1. orthorhombic LuRuGa (Pnma): DFT-r2SCAN average volume per atom 18.0 Å3/atom
2. trigonal PbAc2I2 (P-3m1): vdW-DF-cx E_form -1.11 eV atom⁻¹
3. NaGe2N3 (Cmc21): an optimally tuned hybrid (PBE-based) tuned short-range exact-exchange mixing parameter 23.8 %, position variance ⟨r²⟩ − ⟨r⟩² of the tuning Wannier function 1.45 Å²
4. Si(001) surface with 2 added F and 1 added O (configuration 158006): PBEsol energy change from the start -2.16 eV
5. (001) tetragonal BaV2As2 surface (I4/mmm): DFT-r2SCAN work function φ 1.33 eV
6. NdNi4In (F-43m), compare: mixture: RPBE (remark: 4f levels left out) V_RPBE 15.77 Å3/atom, RPBE enthalpy of formation ΔHf at 0 K -0.297 eV atom⁻¹
7. CaFeIrSi2 (I-4m2), (001) surface: DFT-r2SCAN surface formation energy 1.41 J/m^2
8. 3C-BN (17 µm thick, doping 2e15 cm⁻³): DFT-PBEsol mixing enthalpy ΔH_mix relative to the binaries 0.0 meV/atom
9. (001) tetragonal Nd8HgS9F8 surface (I4/mmm): DFT-r2SCAN surface formation energy 0.30 J/m^2
10. tetragonal Ca2CuNiN2 (P42/mnm): DFT-r2SCAN average volume per atom 14.9 Å3/atom
11. Tb2ScNi2 (C2/m), interstitial H: DFT-r2SCAN (remark: 4f moments left out) binding energy of a single interstitial H atom 0.88 eV, relaxation volume of one H interstitial -0.2 Å³, change in total cell magnetisation on addition of one hydrogen atom 0.00 μB
12. tetragonal UAl4 (I4/mmm), NM calculation: DFT-r2SCAN average volume per atom 18.6 Å3/atom
13. monoclinic Li4O(OH)2 (C2/m): DFT-r2SCAN E_form -1.72 eV atom⁻¹
14. rhombohedral Rb2SnTeO6 (R3): DFT-HSE06 computed bandgap energy 4.24 eV
15. Th3Sn (Pm-3n): DFT-PBE E_form -0.13 eV atom⁻¹
16. LiHf2Os3Si3 (Amm2): DFT-PBEsol average volume per atom 14.7 Å3/atom